First-principles data

PET-OMat-S (machine-learned potential) gives tetragonal ScIrSi₃ in No. 107 an elastic stiffness c44 of 38.72 GPa and a ν_VRH of 0.383. PET-OMat-S (machine-learned potential) predicts that tetragonal CaCuFeGe₂ in No. 119 (remark: not the ground state) has an elastic stiffness c44 of 47.02 GPa, a ν_VRH of 0.284, a speed of sound (longitudinal, polycrystalline) of 4.881 km s⁻¹, an isotropic aggregate VS of 2.681 km s⁻¹ and a θD from elastic constants of 342.5 K. DFT-PBEsol gives cubic LiZrIrSi in No. 216 an elastic stiffness c44 of 102.1 GPa, a ν_VRH of 0.299, a speed of sound (longitudinal, polycrystalline) of 5.535 km s⁻¹, an isotropic aggregate VS of 2.961 km s⁻¹ and a θD from elastic constants of 403.4 K. DFT-r2SCAN predicts that cubic ZrCo₇ in No. 225 has an elastic stiffness c44 of 130.8 GPa, a maximum site-projected spin moment of 2.013 μ_B, a ν_VRH of 0.287, a speed of sound (longitudinal, polycrystalline) of 5.740 km s⁻¹, an isotropic aggregate VS of 3.136 km s⁻¹ and a θD from elastic constants of 453.6 K. PET-OMat-S (machine-learned potential) gives tetragonal Zr₂PtIr₃Si₄ in No. 115 (lattice fixed to that of Zr₂PtNi₃Si₄) an elastic stiffness c44 of 74.74 GPa, a ν_VRH of 0.392, a speed of sound (longitudinal, polycrystalline) of 5.909 km s⁻¹, an isotropic aggregate VS of 2.493 km s⁻¹ and a θD from elastic constants of 345.8 K. PET-MAD-S 1.6+D3(BJ) (machine-learned potential) gives rhombohedral BaSrSTe in No. 160 an elastic stiffness c44 of 33.92 GPa, a ν_VRH of 0.248, a speed of sound (longitudinal, polycrystalline) of 3.995 km s⁻¹, an isotropic aggregate VS of 2.312 km s⁻¹ and a θD from elastic constants of 235.1 K. PET-OMat-S (machine-learned potential) gives tetragonal YNiIn₅ in No. 123 an elastic stiffness c44 of 23.84 GPa, a ν_VRH of 0.300, a speed of sound (longitudinal, polycrystalline) of 3.618 km s⁻¹, an isotropic aggregate VS of 1.935 km s⁻¹ and a θD from elastic constants of 226.7 K. MACE-MPA-0 (machine-learned potential) predicts that rhombohedral NaRuS₃ in No. 148 has an elastic stiffness c44 of 3.10 GPa, a ν_VRH of 0.391, a speed of sound (longitudinal, polycrystalline) of 3.258 km s⁻¹, an isotropic aggregate VS of 1.380 km s⁻¹ and a θD from elastic constants of 164.7 K. EAM (force field) predicts that tetragonal Ti₆CoCu in No. 139 has an elastic stiffness c44 of 80.07 GPa, a ν_VRH of 0.362, a speed of sound (longitudinal, polycrystalline) of 5.522 km s⁻¹, an isotropic aggregate VS of 2.564 km s⁻¹ and a θD from elastic constants of 340.4 K. MACE-MPA-0 (machine-learned potential) gives Ti3MoIr2 in P-3m1 an elastic stiffness c44 of 94.31 GPa, a ν_VRH of 0.327, a speed of sound (longitudinal, polycrystalline) of 5.418 km s⁻¹, an isotropic aggregate VS of 2.748 km s⁻¹ and a θD from elastic constants of 371.5 K. MACE-MPA-0 (machine-learned potential) predicts that Be3Zn3SeTe5 in P3m1 has an elastic stiffness c44 of 21.06 GPa, a ν_VRH of 0.294, a speed of sound (longitudinal, polycrystalline) of 4.213 km s⁻¹, an isotropic aggregate VS of 2.276 km s⁻¹ and a θD from elastic constants of 257.3 K. MACE-MPA-0 (machine-learned potential) gives tetragonal Ti₂AuAl in No. 139 an elastic stiffness c44 of 96.94 GPa and a ν_VRH of 0.333. MACE-MPA-0 (machine-learned potential) predicts that rhombohedral Be₂Zn₃SSe₄ in No. 160 has an elastic stiffness c44 of 27.48 GPa, a ν_VRH of 0.295, a speed of sound (longitudinal, polycrystalline) of 4.836 km s⁻¹, an isotropic aggregate VS of 2.606 km s⁻¹ and a θD from elastic constants of 315.9 K. DFT-PBEsol gives hexagonal V₄C₂SnPb in No. 187 an elastic stiffness c44 of 78.45 GPa, a ν_VRH of 0.276, a speed of sound (longitudinal, polycrystalline) of 5.479 km s⁻¹, an isotropic aggregate VS of 3.048 km s⁻¹ and a θD from elastic constants of 423.7 K. MACE-MPA-0 (machine-learned potential) gives tetragonal FePt₆Au in No. 123 an elastic stiffness c44 of 81.36 GPa, a ν_VRH of 0.365, a speed of sound (longitudinal, polycrystalline) of 4.060 km s⁻¹, an isotropic aggregate VS of 1.871 km s⁻¹ and a θD from elastic constants of 251.6 K. Stillinger-Weber (force field) predicts that trigonal CdHg₇S₅Se₃ in No. 156 has an elastic stiffness c44 of 21.05 GPa, a ν_VRH of 0.328, a speed of sound (longitudinal, polycrystalline) of 3.486 km s⁻¹, an isotropic aggregate VS of 1.763 km s⁻¹ and a θD from elastic constants of 198.2 K. PET-MAD-S 1.6 (machine-learned potential) gives tetragonal HfIr₂Cu in No. 123 an elastic stiffness c44 of 115.9 GPa, a ν_VRH of 0.331, a speed of sound (longitudinal, polycrystalline) of 4.527 km s⁻¹, an isotropic aggregate VS of 2.274 km s⁻¹ and a θD from elastic constants of 307.8 K. DFT-PBEsol predicts that tetragonal NbTiN in No. 129 (lattice fixed to that of NbCrN) has an elastic stiffness c44 of 115.4 GPa, a ν_VRH of 0.315, a speed of sound (longitudinal, polycrystalline) of 7.604 km s⁻¹, an isotropic aggregate VS of 3.954 km s⁻¹ and a θD from elastic constants of 594.2 K. PET-OMat-S (machine-learned potential) predicts that rhombohedral HfTa₂WC₃ in No. 160 has an elastic stiffness c44 of 113.4 GPa, a ν_VRH of 0.269, a speed of sound (longitudinal, polycrystalline) of 5.602 km s⁻¹, an isotropic aggregate VS of 3.150 km s⁻¹ and a θD from elastic constants of 449.4 K. Stillinger-Weber (force field) gives Hg4S2SeTe in I-42m an elastic stiffness c44 of 23.90 GPa, a ν_VRH of 0.344, a speed of sound (longitudinal, polycrystalline) of 3.209 km s⁻¹, an isotropic aggregate VS of 1.564 km s⁻¹ and a θD from elastic constants of 172.6 K. PET-MAD-S 1.6 (machine-learned potential) predicts that Al2SnN in P63/mmc (remark: doubtful: it relaxed to a cell whose proportions differ from the given one's by over 8%) has an elastic stiffness c44 of 24.65 GPa, a ν_VRH of 0.351, a speed of sound (longitudinal, polycrystalline) of 5.253 km s⁻¹, an isotropic aggregate VS of 2.514 km s⁻¹ and a θD from elastic constants of 344.6 K. HSE06+D3(BJ) gives C4H12F2CuN20 in P4nc an elastic stiffness c44 of 14.31 GPa, a maximum site-projected spin moment of 0.775 μ_B and a ν_VRH of 0.242. SevenNet-l3i5 (machine-learned potential) gives tetragonal Sc₂Pt₈P in No. 123 an elastic stiffness c44 of 59.76 GPa, a ν_VRH of 0.351, a speed of sound (longitudinal, polycrystalline) of 4.179 km s⁻¹, an isotropic aggregate VS of 2.000 km s⁻¹ and a θD from elastic constants of 265.9 K. PET-MAD-S 1.6 (machine-learned potential) gives hexagonal AgCu₅ in No. 189 an elastic stiffness c44 of 37.90 GPa, a ν_VRH of 0.348, a speed of sound (longitudinal, polycrystalline) of 4.431 km s⁻¹, an isotropic aggregate VS of 2.137 km s⁻¹ and a θD from elastic constants of 308.2 K.